Simulation summary

Formula	Space group	Theory	Result
SrBNCl2	P321	GW (G0W0 from r2SCAN)	calculated E_gap 5.68 eV
GaAs:Zn ([Zn] = 10^19.4 cm⁻³, growth temperature 1000 °C, anion share 0.5)	-	HSE (33% exact exchange) defect energies in mass action	log₁₀ of the hole density in cm⁻³ 19.40
(Li, Ag)-codoped CuGaSe2 (10^16 and 10^20.7 cm⁻³, respectively) annealed at 400 °C following growth at 710 °C with anion share 1, copper share 0.8 and a hydrogen partial pressure of 10^−2 bar	-	VASP (PBEsol)	log₁₀ of the hole density in cm⁻³ 21.00; acceptor level above the valence band maximum 0.0408 eV; log10(compensating charge concentration [cm^-3]) 19.69
KNaBa2V2O8	P-3m1	DFT-r2SCAN	self-trapped hole (STH) binding energy 0.91 eV; single-particle level of the hole polaron measured from the VBM 2.43 eV